## NbTiNdO6 (space group Pna2_1)
HSE06 results
remark: 4f levels left out
calculated E_g (direct): 4.57 eV

## MnO(OH) (space group Cm)
r2SCAN results
calculated E_g (direct): 1.49 eV

## NaBP2O7 (space group P-1)
r2SCAN+rVV10 results
calculated E_g (direct): 6.74 eV

## OsSbP (space group Pmn2_1)
HSE06 results
calculated E_g (direct): 1.62 eV

## PbCN2 (space group Pnma)
HSE06 results
calculated E_g (direct): 2.88 eV

## Li2TiH6 (space group P-62m)
HSE06 results
calculated E_g (direct): 3.87 eV

## RbNbB6O12 (space group R-3c)
HSE06 results
calculated E_g (direct): 5.73 eV

## alpha-LiNH2
r2SCAN results
calculated E_g (direct): 4.07 eV

## orthorhombic PbCsCl3 (space group Pnma)
HSE06 results
calculated E_g (direct): 3.18 eV

## CsSb4O6Cl (space group P6/mmm)
HSE06 results
calculated E_g (direct): 4.03 eV

## delafossite InCuO2
HSE06 results
calculated E_g (direct): 2.64 eV

## TiMg2SiO6 (space group R-3)
r2SCAN results
calculated E_g (direct): 4.12 eV

## Pb(HCO2)2 (space group P2_1/c)
HSE06 results
calculated E_g (direct): 5.04 eV

## LiSbSi2O6 (space group Pbcn)
r2SCAN results
calculated E_g (direct): 4.20 eV

## Li2UO4 (space group Pbam)
HSE06 results
calculated E_g (direct): 4.07 eV

## NaCaBO3 (space group P63/m)
HSE06 results
calculated E_g (direct): 5.05 eV

## Sc2O3 (space group R-3c)
HSE06 results
calculated E_g (direct): 6.18 eV
experimental value: Sc2O3 (bixbyite, Ia-3): band gap = 6.3 eV

## Na3Mg(CO3)2Cl (space group Fd-3)
HSE06 results
calculated E_g (direct): 6.05 eV

## Sn2KF5 (space group P3)
HSE06 results
calculated E_g (direct): 3.89 eV
calculated band gap including spin-orbit coupling: 3.87 eV

## Hg4AgTe4I (space group Cm)
HSE06+D3 results
calculated E_g (direct): 0.77 eV
volumetric mass density: 7.75 g/cm^3
decomposition energy (negative if stable): 50 meV per atom

## TlI (space group Cmcm)
HSE06 results
calculated E_g (direct): 2.62 eV
experimental value: band gap = 2.79 eV

## GdIrH6 (space group F-43m)
r2SCAN results
calculated E_g (direct): 3.74 eV

## RbPb2F5 (space group Immm)
HSE06 results
calculated E_g (direct): 5.49 eV
calculated band gap including spin-orbit coupling: 4.83 eV
volumetric mass density: 6.39 g/cm^3
decomposition energy (negative if stable): 47 meV per atom

## AlLaGeSe4 (space group Ama2)
HSE06 results
calculated E_g (direct): 2.25 eV